We ran PET-OMat-S (machine-learned potential) on Se1 Te1 Y2 [#160] (under uniaxial strain of +0.75% in the [11$\bar{2}$0] direction) and found that its volume is 27 Å³ per atom. When Mn1 V4 W1 [#216] is calculated with DFT-PBEsol, the elastic stiffness c44 is 76.86 GPa, the max. atomic spin moment m$_{s}$ is 2.480 Bohr magnetons, the Poisson's ratio (Voigt–Reuss–Hill average) is 0.329, the aggregate compressional wave velocity V$_{P}$ is 5.769 km/s, the polycrystalline transverse sound velocity is 2.913 km/s and the Debye temperature Θ$_{D}$ from the average sound velocity is 409.8 K.